DFT results

HfSiO4 in I41/amd, P on Si's site next to P on Si's site, charge +1, spin 1/2, about C1 symmetry, nucleus: Hf with 8 O at 2.10 to 2.37 Å, 3.52 Å from the atom with the most spin by hybrid DFT (HSE06) (remark: this charge is never the stable one; the isotropic part lacks core polarization) → isotropic ¹⁷⁷Hf hyperfine coupling a -6.70 MHz, axial ¹⁷⁷Hf hyperfine coupling b (A∥ = a + 2b) 0.41 MHz
B ingress at the Si-terminated (111) face of NiSi2, B areal density 2.0 nm⁻², from the energetically preferred site in the top 2.58 Å to that 2.58–5.16 Å below the surface by r²SCAN+rVV10 on rescaled rev-vdW-DF2 geometries (remark: not checked against measurements; a host atom moved far off its site; metastable, as a structure with a displaced host atom lies lower; a lower minimum on the outer side makes the barrier from there higher; the saddle leads to a state with a displaced host atom) → overall barrier (without zero-point energy) 1.07 eV
MgSe8Zn7 in #216, ruthenium-for-magnesium substitution, ordered phase of the alloy by DFT (r2SCAN) → Bader charge of the Ru atom (defect charge +2) 0.57 e, Bader charge of the Ru atom (defect charge +1) 0.55 e, Bader charge of the Ru atom (defect charge -1) 0.35 e
H3O⁺-mediated Si–N bond hydrolysis in SiF3–NHBH2 (SiBN cluster model) in aqueous solution, plus 3 explicit H2O, etchant conc. 1 M, proceeding associatively by r²SCAN-D4/SMD//B3LYP-D4 (remark: this method missed its lab check; probably too high, as the hydronium must stay beside the bond; ωB97M-V's Si-N barriers are far below those from measured etch rates) → Gibbs energy barrier at 25 °C (largest rise from the reactants or any minimum reached first) 89.0 kJ/mol, log10 of the Eyring rate per bond in s⁻¹ (25 °C, 1 mol/L of etchant) -2.8
an α-In2Se3-type monolayer of In2Te3, in a form with sixfold metals and the middle anion off-centre, on the polar form's lattice by DFT (LDA) (remark: not checked against measurements; the gap closes away from the polar form, so it's sensitive to the k-mesh) → energy relative to the polar form 10.08 meV per 5-atom cell
amorphous In-Ga-O with In:Ga = 1:2, O atom (of a hydroxyl; neighbours Ga at 1.92 Å (which has 5 O), In at 2.10 Å (5 O); H at 0.971 Å; 0.97 Å from the defect) at interstitial H (charge +1; as a hydroxyl; nearest metals Ga at 2.4 Å, In at 2.6 Å, Ga at 3.1 Å, Ga at 3.2 Å and In at 3.2 Å) by LAK ΔSCF on r²SCAN geometries (remark: a learned potential made the glass; includes a lasting rearrangement of the glass; without the cell's charged background, about 0.2 eV higher per unit of positive charge) → core-level O 1s binding-energy shift (relative to its element's mean in the defect-free film) 1.67 eV
the reaction Al(CH3CH(CH2)CH3)3* → Al(CH3CH(CH2)CH3)2* + CH3CH(CH2)CH3* on Al-terminated RuAl(100) precovered with 1.9 acac per nm², 1.61 nm² cell, acac: acetylacetonate by rev-vdW-DF2 (remark: this method missed its lab check on clean surfaces' barriers; the barrier may be too high, as the path starts above the reactants' lowest state; the clean surface was searched harder than the layer; only an estimate, as no saddle converged; it binds differently on the clean surface) → energy of the transition state less that on the clean surface, both relative to the gas 0.13 eV
BN in F-43m, vacancy of B next to interstitial H, charge 0, spin 1, about C3v symmetry, nucleus: N with 4 B at 1.56 to 1.58 Å, 2.46 Å from the atom with the most spin, mean of 6 alike by hybrid DFT (HSE06) → isotropic ¹⁴N hyperfine coupling a 3.01 MHz, axial ¹⁴N hyperfine coupling b (A∥ = a + 2b) 1.23 MHz, quadrupole coupling eQVzz/h of ¹⁴N 0.21 MHz, field-gradient asymmetry η 0.08, net spin on the atom (in its Voronoi cell) 0.038 electrons, net s spin on the atom (in its PAW sphere) 0.003 electrons
pristine InP(110), reaction AsH2C(CH3)3(g) → AsHC(CH3)3* + H* (dissociative adsorption; AsHC(CH3)3 goes to the In atom and H to the P atom) at two top atoms that face each other across a trough (bare In and bare P), computational cell spanning 1.47 nm^2 by transition-state theory on r²SCAN+rVV10 (remark: this method missed its lab check on barriers) → log10 of the rate constant of crossing the barrier in s⁻¹ (from the adsorbed state, 400 °C) 10.3, log10 of the rate constant of crossing the barrier in s⁻¹ (from the adsorbed state, 550 °C) 10.7, log10 of the rate constant of crossing the barrier in s⁻¹ (from the adsorbed state, 700 °C) 11.1
amorphous Ga-Zn-O with Ga:Zn = 1:1, Ga atom (bonded to 4 O; 3.03 Å from the defect) at an O vacancy holding two H (charge +2; as one H on metal and a hydroxyl; the missing O was bonded to 2 Ga and 1 Zn; nearest metals Zn at 1.7 Å, Ga at 1.8 Å, Ga at 3.0 Å, Ga at 3.1 Å and Ga at 3.6 Å) by DFT (r2SCAN) (remark: not checked against measurements; a learned potential made the glass; includes a lasting rearrangement of the glass; without the cell's charged background, about 0.2 eV higher per unit of positive charge; with the core hole its sign may differ) → initial-state Ga 1s binding-energy shift (relative to its element's mean in the defect-free film) 0.41 eV, initial-state Ga 1s binding-energy shift (relative to the same atom without the defect) 0.29 eV
single CuInP2S6-type layer of CuInP2Se6, at +1% biaxial strain, uniform polarization reversal at fixed lattice, starting with the dipole pointing up, s is the path length over all atoms by r²SCAN+rVV10 (remark: not checked against measurements) → electrostatic potential step at s = 0.24 Å (vacuum above minus below) 0.35 V, electrostatic potential step at s = 0.48 Å (vacuum above minus below) 0.31 V, electrostatic potential step at s = 0.73 Å (vacuum above minus below) 0.24 V, electrostatic potential step at s = 1.01 Å (vacuum above minus below) 0.15 V, electrostatic potential step at s = 1.25 Å (vacuum above minus below) 0.07 V, electrostatic potential step at s = 1.51 Å (vacuum above minus below) 0.00 V
α-cristobalite SiO2(101) slab bearing 4.9 single silanols (≡Si-OH) per square nanometer of surface, band of the Hf-O stretch of OH bonded to Hf (mixed with the bend of OH bonded to Hf; the 2nd highest in wavenumber of 3 such; one mode per cell) at the reacting site before the step Hf-O-H* + InMe3 → Hf-O-InMe2* + CH4 (earlier: HfCl4 binds at O-H and loses Cl as HCl, then H2O replaces the grafted group's Cl with OH, releasing HCl (three times)), slab model with a cell area of 1.6 nm² by rev-vdW-DF2 → mean length of the stretching bonds 1.998 Å